Simulation summary

At the GGA-PBEsol level, NbW<sub>2</sub>Mo (space group F-43m) shows a formation enthalpy of -0.09 eV per atom.
At the GGA-PBEsol level, Y<sub>6</sub>Au<sub>5</sub>Sn (space group Cmmm) shows a formation enthalpy of -0.84 eV per atom.
According to SevenNet-0+D3(BJ) (machine-learned potential), MgOsO<sub>4</sub> (space group Cmmm) has a formation enthalpy of -1.59 eV per atom.
At the HSE level, Mg<sub>2</sub>SnSiP<sub>4</sub> (space group I-4) shows a formation enthalpy of -0.44 eV per atom.
At the PET-OMat-S+D3(BJ) (machine-learned potential) level, CuAgIn<sub>4</sub>As<sub>2</sub>Te<sub>4</sub> (space group C222) shows a formation enthalpy of -0.18 eV per atom.
According to r²SCAN, Ga<sub>4</sub>AlN<sub>2</sub>As<sub>3</sub> (space group R3m) (remark: doubtful: it includes the strain energy of another functional's geometry) has a formation enthalpy of -0.31 eV per atom.
At the r2SCAN+rVV10 level, Nb<sub>2</sub>Ni (space group I4/mcm) shows a formation enthalpy of -0.17 eV per atom.
At the r²SCAN level, TiPdNiAl (space group F-43m) shows a formation enthalpy of -0.67 eV per atom.